First-principles data

When an O atom (bonded to 1 In and 2 Zn; 3.83 Å from the defect) at interstitial H (charge +1; as a hydroxyl; nearest metals Ga at 2.5 Å, In at 2.7 Å, In at 2.7 Å, In at 2.8 Å and Zn at 3.1 Å) in InGaZnO₄ in a low-density amorphous state at 5.53 g/cm³ is calculated with HSE06 on r2SCAN geometries (remark: such values missed their lab check; a learned potential made the glass), the ¹⁷O quadrupole coupling C_Q (eQV_zz/h) is 4.56 MHz.
We ran PBEsol on r2SCAN geometries on iron impurity atoms dissolved in nickel monosilicide (NiSi) (Pnma) (chemical potentials bounded by the elemental phases or spontaneous vacancy formation, competing compounds not considered) (remark: the same calculation in r2SCAN missed its lab check; this route is in doubt) and found that its Ni-rich equilibrium activation enthalpy of diffusion via V_Ni, with its most stable site as the zero of energy is 4.74 eV and its Q (V_Ni mechanism, equilibrium, Si-rich, from the most stable site) is 3.56 eV.
We ran ωB97M-V//ωB97X-D3(BJ) on the gas-phase dissociation ZnF(acac)⁻ → Zn(acac)⁻ + F (acac: acetylacetonato) (remark: not checked against measurements) and found that its dissociation energy at 0 K is 4.45 eV.
When wurtzite GaN alloyed with La at 16.7% of the cation sites ((0001) film, in-plane biaxial strain +1%, a single quasi-random Ga₄₀La₈N₄₈ configuration, best (lowest) unconstrained path found for reversing P in 48 f.u.) is calculated with HSE06 on r2SCAN+rVV10 geometries (remark: not checked against measurements), the polarization switching barrier is 56.4 meV per formula unit.
We ran DFT-r2SCAN on a Si vacancy near the interface of SiO2 on Si(110) (1.0 Å into the Si from interface 1, at a site bonded to 1 O + 3 Si) (remark: one site in one model; includes a wider rearrangement of the stack; the same calculation in HSE06 missed its lab check) and found that its effective electron correlation energy, U_eff, of the defect in charge state 0 is 0.81 eV and its effective electron correlation energy, U_eff, of the defect in charge state -1 is 0.40 eV.
When a surface Cu atom (bonded to H and 9 Cu; level with the adsorbate-free surface's top heavy atom; one of 3 alike) beside reacted Ge2H6 (split into Ge2H5 (on Cu) and H (on Cu)) on clean (111) surface of copper (adsorbed at a surface density of 1.14 × 10¹⁴ per cm²) is calculated with RPBE ΔSCF on r2SCAN+rVV10 geometries (remark: its lab check passed, but had no case like this; other products may be lower), the copper 2p3/2 electron binding energy below the Fermi level after calibration against a single experimental peak is 932.75 eV and the ΔBE(Cu 2p3/2) vs. the substrate peak is -0.06 eV.
When the reaction O-H* + HfCp(NMe2)3 → O-Hf(C5H5)(NMe2)2* + HNMe2 (HfCp(NMe2)3 = (cyclopentadienyl)tris(dimethylamido)hafnium) at a full inhibitor layer of methanesulfonic acid (bound by MeSO3H + OH* → CH3SO3* + H2O; 3.4 per nm²), less one molecule per cell, on non-crystalline SiO₂ with 4.1 surface OH groups per square nanometer (slab cell with a surface area of 1.45 nm²) is calculated with r2SCAN+rVV10 (remark: not checked against measurements; an unconfirmed saddle; one patch of a glass that a learned potential made; the slab has a lower form), the ΔETS (vs. separated reactants) is -0.35 eV, the activation energy from the adsorbed state is 0.41 eV and the ΔETS = ETS(with inhibitor) − ETS(without inhibitor), best site on each surface is 1.24 eV.
When gaseous HfCp2Me2 (name: bis(cyclopentadienyl)dimethylhafnium) is calculated with binary-encounter-Bethe (BEB) theory on Hartree-Fock orbitals with an ωB97M-V threshold (remark: not checked against measurements; its ionization threshold is unsure; Hartree-Fock's electronic state may differ from DFT's), the maximum total electron-impact ionization cross section is 31.6 Å² and the E(σ_max) for electron-impact ionization is 72 eV.
We ran rev-vdW-DF2//r2SCAN+rVV10 on the reaction Hf(hfac)2* + F* + Hhfac(g) → Hf(hfac)3* + HF(g) at a top Hf atom (originally bonded to already come out onto the surface, 6.3 Å from its site, and has 6 F) on fluorinated monoclinic HfO2(-111), with 18.3 F per nm² (in a rebuilt form of the surface, 1.31 nm² cell) (remark: not checked against measurements; crowded by its periodic images; the surface has many rebuilt forms, and lower ones may exist; the surface is metastable, as it has a lower form) and found that its reaction energy of the ligand uptake step is 0.60 eV.
We ran DFT-r2SCAN on an O atom (bonded to 1 In and 2 Ga; 3.07 Å from the defect) at interstitial H (charge +1; as a hydroxyl; nearest metals Ga at 2.4 Å, In at 2.7 Å, In at 2.7 Å, Ga at 3.0 Å and Zn at 3.3 Å) in amorphous In-Ga-Zn oxide (In:Ga:Zn = 1:3:2) (remark: not checked against measurements; a learned potential made the glass; without the cell's charged background, about 0.2 eV higher per unit of positive charge; with the core hole its sign may differ) and found that its initial-state oxygen 1s core-electron binding energy minus its mean value in the film without defects is 0.09 eV and its defect-induced initial-state shift in the O 1s binding energy of the same atom is 0.05 eV.
When the band of the Hf-N stretch of N bonded to two C and Hf (mixed with the rock of CH3 bonded to N; 2 modes per cell) at the reacting site after the step Si-H* + HfCp(NMe2)3 → Si-Hf(C5H5)(NMe2)2* + HNMe2 on hydrogen-terminated silicon (100)-(2×1) with one hydrogen atom at each end of every dimer (A_cell = 1.2 nm²) is calculated with r2SCAN+rVV10 (remark: not checked against measurements; this method's intensities are noisy on Si and Ge, and weak ones by twofold or more; the product may have lower forms), the IR intensity per cell with the field normal to the surface is 0.5 km/mol.
When the reaction Mo(PhEt)* → Mo(cyclo[C(CHCH3)CHCHCHCHCH])* + H* on Mo(321) (PhEt: ethylbenzene) is calculated with r2SCAN+rVV10//rev-vdW-DF2 (remark: this method puts whole depositions too far uphill), the reaction energy with each species adsorbed separately is -0.63 eV.
We ran transition-state theory on r2SCAN-D4//PBE0-D3(BJ) on the gas-phase reaction Mo(NEtMe)6 + H2O → Mo(NEtMe)5(OH) + HNEtMe (remark: not checked against measurements; the barrier from the reactants' complex may be much higher) and found that its log10 of the pseudo-first-order rate constant in s⁻¹ at 100 Pa of co-reactant and 200 °C is -18.6, its log10 of the pseudo-first-order rate constant in s⁻¹ at 100 Pa of co-reactant and 300 °C is -15.2 and its log10 of the pseudo-first-order rate constant in s⁻¹ at 100 Pa of co-reactant and 400 °C is -12.8.
We ran r2SCAN ΔSCF on the nitrogen–vacancy centre (N(C)–V(C)) in carbon (C) (Fd3̄m) (charge +1, atom: N with 3 C at 1.48 Å, part of the defect) (remark: such values missed their lab check) and found that its N 1s core-level binding energy shift relative to substitutional N on the C site in charge state +1 is -3.21 eV, its initial-state component of the N 1s XPS chemical shift, referenced to nitrogen substituting for carbon in the +1 charge state is -3.82 eV and its final-state component of the N 1s CLS (vs. N_C with q = +1) is 0.61 eV.
We ran rev-vdW-DF2 on the SiCl* adlayer on Si-terminated ZrSi₂(021) (cell axes c < a < b) (lateral cell area: 0.92 nm²) and found that its surface work function at 5.5 adsorbates/nm² is 5.54 eV, its q_Bader per adsorbate (average, 5.5 nm⁻²) is -0.17 e, its surface work function at 6.6 adsorbates/nm² is 5.43 eV, its q_Bader per adsorbate (average, 6.6 nm⁻²) is -0.13 e, its surface work function at 7.6 adsorbates/nm² is 5.36 eV and its q_Bader per adsorbate (average, 7.6 nm⁻²) is -0.18 e.
When boron at the germanium position (B(Ge)) in GeSi₃ (P4̄m2) (alloy with ordered site occupancies, growth conditions best suited to forming the defect, μ_B − μ_B(elemental) = -0.06 eV, μ_Ge − μ_Ge(elemental) = 0 eV) is calculated with r2SCAN with HSE06 band edges + a hydrogenic model with r2SCAN's band mass (remark: not checked against measurements), the E_form at the VBM (q = 0) is 1.12 eV.
We ran r2SCAN+rVV10 on rescaled rev-vdW-DF2 geometries on one niobium atom incorporated on the silicon sublattice of CoSi at 3.0 Å below the Co/Si-terminated (100) face (remark: the same calculation in rev-vdW-DF2 missed its lab check on pure metals; the slab may have a lower magnetic state) and found that its segregation energy E_seg with respect to the same type of site at a depth of 4.4 Å (negative if this site is favoured) is -0.11 eV.
When tellurium at the oxygen position (Te(O)) in baddeleyite (zirconium oxide) (oxygen site having 4 zirconium neighbours, mean distance 2.21 Å, excess of spin-up over spin-down worth 1 μB at charge +3 and 0 μB at charge +2, charge +2 relaxed to a metastable form) is calculated with r2SCAN + one-dimensional multiphonon theory with HSE06 coupling (remark: it has rearranged away from the named sites; one charge is never the lowest (negative U); the host also self-traps holes; the repulsion is overstated; such values missed their lab check badly, and real capture can be far faster), the direct multiphonon-emission cross section for valence-band hole capture at 300 K, q = +2 is 1.6e-22 cm².
When an unsupported 2-cation-layer (111) slab cleaved from ferroelectric o-HfO₂ (Pca21) (c-axis polarization, per 45 Å² cell: 1 extra F⁻ on the positive side, 1 F in place of O on the negative side) is calculated with r2SCAN+rVV10 (remark: not checked against measurements), the average Bader charge per cation in cation layer 1 from the P+ surface is 2.65 e and the average Bader charge per cation in cation layer 2 from the P+ surface is 2.65 e.
We ran r2SCAN+rVV10 on oxygen-deficient tetragonal HfO₂ (P42/nmc), 1.56% of O sites vacant with no charge compensation (sharing the in-plane lattice of the polar phase's (111) film at +2% biaxial strain, in the orientation where its own energy is lowest, Hf₃₂O₆₃ computational cell) (remark: this method missed its lab check; the tetragonal cell is distorted, and is tetragonal only on average) and found that its average low-frequency dielectric constant at constant strain is 32.9, its zero-frequency out-of-plane permittivity, strain-clamped, with the fourfold axis roughly 55° from the film normal is 26.2, its ε_min^S (static, smallest principal value) is 17.4, its intermediate principal value of the clamped static dielectric tensor is 30.5 and its largest principal static dielectric constant at fixed strain is 51.0.
We ran r2SCAN with semicore states on an O atom (bonded to 1 In, 1 Ga and 2 Zn at 1.87 to 2.22 Å) in a-In–Ga–Zn–O with cation ratio In:Ga:Zn = 1:3:6 (defect-free quenched configuration #4) (remark: such values missed their lab check; a learned potential made the glass) and found that its ¹⁷O quadrupole coupling C_Q (eQV_zz/h) is 2.15 MHz.
We ran DFT-PBEsol on the band of the O-H stretch of hydrogen-bonded OH bonded to Si (3 modes per cell) at the reacting site before the step O-H* + SiMe3(NMe2) → O-SiMe3* + HNMe2 on OH/4H-SiC(0001) (1 ML, Si on-top sites) (A_cell = 1.0 nm²) (remark: not checked against measurements; an idealized termination; rough, from few k-points) and found that its infrared intensity per cell, sum of the two in-plane polarizations is 1400 km/mol.
We ran ωB97X-D3(BJ) on gaseous SnH3(NiPr2)⁺ (doublet, cation of: (diisopropylamido)trihydridotin) and found that its central atom–ligand distance d(Sn–H) is 1.683 angstrom, its Sn–N distance is 2.157 angstrom, its minimum H-Sn-H angle is 115 °, its ∠(H–Sn–H)_max is 116 °, its minimum bond angle θ(H–Sn–N) is 101 ° and its largest H–Sn–N bond angle is 104 °.
When the reaction AlMe3 → AlMe2* + Me* (AlMe3 = trimethylaluminium) at a full inhibitor layer of bis(dimethylamino)dimethylsilane (bound by SiMe2(NMe2)2 + H* → SiC4H12N* + C2H7N; 1.8 per nm²) on non-crystalline Al₂O₃ with 7.2 surface OH groups per square nanometer (at a gas pressure of 10 Pa, in a 1.11 nm² simulation cell) is calculated with transition-state theory on ωB97M-V//r2SCAN+rVV10 (remark: not checked against measurements; from a constrained structure, not a true saddle; one patch of a glass that a learned potential made; the slab has a lower form; the true top may be higher; with estimated vibrations), the lg(k/s⁻¹) for the reaction starting from the adsorbed state, 250 °C is -1.2.